First-principles data

rev-vdW-DF2//r²SCAN+rVV10 run on amorphous SiO2 with 4.1 OH per nm², reaction C4H12NSi* + H2 → C4H13NSi + H* at a full inhibitor layer of bis(dimethylamino)dimethylsilane (bound by SiMe2(NMe2)2 + H* → SiC4H12N* + C2H7N; 2.1 per nm²), 1.45 nm² cell (remark: r2SCAN+rVV10 missed its lab check on layers' densities and losses; one patch of a glass that a learned potential made; the slab has a lower form) finished: reaction barrier from the adsorbed state = 2.44 eV, ETS relative to the separated reactants = 2.37 eV, adsorbed-product state energy with respect to the isolated reactants = 0.95 eV, reaction energy including product desorption, relative to the separated reactants = 1.59 eV, energy required to desorb the gaseous product = 0.63 eV